DFT results

| formula | symmetry | case | method | remark | result | lab value |
|---|---|---|---|---|---|---|
| Cs2NbSeCl5(100) slab | I4mm | 7.3 Å thick film | HSE06 | - | electron affinity χ 4.0 eV | - |
| Rh2O3(II)-type Al2O3 | - | H replacing O (site 1 of 2), 1 out of 24 | HSE06 | - | calculated widest DOS gap near the Fermi level E_F 5.190 eV; calculated HOMO-LUMO gap 1.661 eV; total spin magnetic moment of the cell 1 μ_B; maximum atom-resolved spin moment 0.067 μ_B | undoped Al2O3 (α, R-3c): band gap = 8.8 eV (direct) |
| Hf2N2Se | P6_3/mmc | Ge replacing N, 1 out of 16 | HSE06 | - | calculated widest DOS gap near the Fermi level E_F 0.496 eV; calculated HOMO-LUMO gap 0.496 eV; total spin magnetic moment of the cell 1 μ_B; maximum atom-resolved spin moment 0.211 μ_B | - |
| La4AgAl(110) slab | P4/mmm | 10.9 Å thick film | LDA | doubtful: it includes the strain energy of another functional's geometry | surface formation energy 0.9 J m-2 | - |
| Zr5S4 | I4/m | - | r2SCAN | - | volume 21 A^3/atom | - |
| Ti2Cu3Al(10-10) slab | P6_3/mmc | 4.3 Å thick film | r2SCAN | - | work function 4.0 eV | - |
| Cs4Cl3Br | I4/mmm | neutral Cs vacancy (next to 2 Br and 4 Cl), cell size N_atoms = 32 | LDA | doubtful: the moment doesn't fit the electron count, so bands are partly filled on this k-mesh | calculated widest DOS gap near the Fermi level E_F 4.490 eV; calculated HOMO-LUMO gap 0.000 eV | - |
| Ag2HgGeS2Te2(110) slab | Fmm2 | 6.0 Å thick film | PBEsol | - | E_vac − E_VBM 5.5 eV | - |